Within DFT (r2SCAN), Ga-site Mn at an a-type TED in GaN (P6₃mc, no. 186) (Burgers vector 1/3⟨11-20⟩, line along [0001], glide plane (1-100), core structure: 8 ring, one defect per 10.4 Å of line) is found to have a nearest-neighbor distance of Mn at the dislocation core, charge state -1 of 2.12 Å, a Loewdin partial charge of the manganese atom at the dislocation core, for overall defect charge -1 of 1.34 e, a Hirshfeld magnetic moment of Mn at the dislocation core in charge state -1 of 4.43 Bohr magnetons, a distance of the lowest-energy site from the dislocation core centre, charge state -1 of 2.3 Å and a ΔV/V (Voronoi) of its most favorable site in the clean core (q = -1) of 15.6 %.
Within DFT (r2SCAN), an additional manganese atom in the amorphous HfSiO₄ matrix (charge +4, mean over cells' lowest sites) (remark: this method missed its lab check; a learned potential made the glass; charge or spin leaves the guest in some cells) is found to have a d_min(Mn–X), X = any neighbouring atom of 1.80 Å.